Simulation summary

Compound & Case & Method & Remark & Binding energy of the Ti 2p3/2 photoemission line (zero at the Fermi level, calibrated using one measured line) [eV] \\
\hline
clean C54 TiSi$_{2}$(001) surface & surface Ti atom (bonded to 7 Si, and to F of the adsorbate; 0.2 Å above the adsorbate-free surface's top heavy atom; one of 2 alike) beside reacted XeF2 (split into Xe (on Ti) and 2 × F (on Ti)), at a coverage of 0.64/nm² & PBEsol ΔSCF on r2SCAN+rVV10 geometries & its lab check passed, but had no case like this; the thin slab distorts; the surface is metastable, as it has a lower form; its calibration, in a metal, may not carry over; other products may be lower & 454.42 \\